DFT results

Q: What does TM give for CdHgS2 (space group Cmmm)?
A: The mixing energy relative to HgS and CdS in the P42/mnm structure is 4.938 meV atom⁻¹.